First-principles data

According to r2SCAN+rVV10, BiCuS2(001) [Pnma] on top of YCuS2(100) [Pnma] has a W_sep of 0.79 J/m2, a shortest film–substrate distance of 2.30 Å and an interface dipole of 0.05 eV.
At the r2SCAN with HSE06 band edges level, V3Rh/N-terminated diamond(111) (remark: this method failed its lab check) shows an n-SBH of 2.95 eV and a p-SBH of 2.34 eV.